Simulation summary

Calculations on the yttrium–lanthanum complex ($\mathrm{Y_{Zr}}$–$\mathrm{La_{Hf}}$) in ordered Hf$_{0.5}$Zr$_{0.5}$O$_2$ (Pc) (polar orthorhombic phase, Hf and Zr in alternate (001) planes, charge 0, atom: Y with 7 O at 2.19 to 2.35 Å, part of the defect) with PBEsol ΔSCF on r²SCAN geometries (remark: such values missed their lab check, which had only other elements) yield an Y 3d XPS chemical shift vs. Y on the Hf site (q = -1) of 0.27 eV.